r2SCAN+rVV10 run on uncovered (110) face of tantalum, surface Ta atom (bonded to 10 Ta, and to N of the adsorbate; level with the adsorbate-free surface's top heavy atom; one of 2 alike) beside the adsorbed product of the step NH3 → NH2* + H* (NH3 dissociates at a bond to H), at a coverage of 0.81/nm² (remark: the product may have lower forms) finished: shortest bond length Ta-Ta = 2.80 Å, longest bond length Ta-Ta = 3.39 Å, bond length Ta-N (to the adsorbate) = 2.45 Å